Computed values

compound & space group & case & theory & remark & formation energy from the elements [eV per atom] & experiment \\
\hline
Re3MoO12 & P4/mmm & - & GGA-PBEsol & - & -1.79 & - \\
monoclinic NiCoSi$_{2}$ & P2$_{1}$, #4 & - & GGA-PBEsol & - & -0.64 & - \\
NbGe2 & I4/mmm & - & GGA-PBEsol & - & -0.38 & NbGe2 (P6222): formation enthalpy -20.8 kcal/mol (298 K) \\
rhombohedral SnCdS$_{3}$ & R3m, #160 & 2D sheet, 1L nanosheet & PET-OMat-S (machine-learned potential) & doubtful: it includes the strain energy of another functional's geometry & -0.29 & - \\
rhombohedral AlBiScLaO$_{6}$ & R3, #146 & - & revPBE & doubtful: it includes the strain energy of another functional's geometry & -2.47 & - \\
rhombohedral GaAlY$_{2}$O$_{6}$ & R3, #146 & - & GGA-PBEsol & - & -3.08 & - \\
spinel TiCrCuS$_{4}$ & Imma, #74 & - & BLYP & doubtful: it includes the strain energy of another functional's geometry & -0.94 & - \\
triclinic SnZn$_{4}$SiGe$_{2}$N$_{8}$ & P1, #1 & - & GGA-PBE & - & -0.37 & - \\